Computed values

amorphous SiO₂ surface with 4.1 fluorine atoms per square nanometer, etch step (*O)SiF3 + CF4(g) → *OCF3 + SiF4(g) (CF4 breaking the last Si-O back bond; once the site has reacted with 1 HF), reaction site: Si, initial bonds to F: 1.56, 1.57 and 1.57 Å, to O: 1.61 Å, bond broken: 1.61 Å, cell area: 1.45 nm² by r²SCAN+rVV10 (remark: one patch of a glass that a learned potential made; one site of one small amorphous model; the surface is metastable, as it has a lower form) → new O-C bond length in the product 1.35 Å